DFT results

At the r²SCAN+rVV10 level, an isolated slab with 6 metal-atom layers built from bulk ferroelectric Pca21 ZrO2 in the (001) orientation (polarized along c, with OH⁻ and H⁺ bound to the positive and negative surfaces respectively, each at a coverage of 1 per 27 Å²) (remark: not checked against measurements; rough, as the bare film leaves this phase) shows an E_ads per charge pair put on the faces of the bare film by taking up H2O (negative if favourable) of -1.026 eV.